DFT results

crystal  symmetry  system  functional  remark  result
Li7NbO6  R3  -  DFT (PBEsol)  -  atomic volume 9 Å³ per atom
HfMo2N2  Immm  -  hybrid DFT (HSE06)  -  ΔHf -0.6 eV per atom
ordered PtS1.6Se0.4  P-3m1  at 1 GPa  HSE06+D3  -  atomic volume 18 Å³ per atom
Cr4Mo3  C2/m  +2.25% biaxial strain in the (001) plane  PET-OMat-S (machine-learned potential)  -  atomic volume 14 Å³ per atom
ordered PbS0.5Se0.5  R-3m  -  DFT (r2SCAN)  -  ΔHf -0.7 eV per atom
ordered VReS1.5Te2.5  P3m1  -  PBEsol+DMFT  -  largest long-lived d-shell local moment in the paramagnetic state 0.832 Bohr magnetons; largest unscreened (instantaneous) d-shell local moment 2.044 Bohr magnetons; mass enhancement m*/m 1.433
AgNi2IO6  R3  -2% biaxial strain in the (0001) plane  PBEsol+DMFT  not the ground state  largest long-lived d-shell local moment in the paramagnetic state 1.905 Bohr magnetons; largest unscreened (instantaneous) d-shell local moment 1.935 Bohr magnetons
C20H24N4O10  P-1  -  rVV10  doubtful: the cell isn't fully relaxed  computed min. direct gap 1.566 eV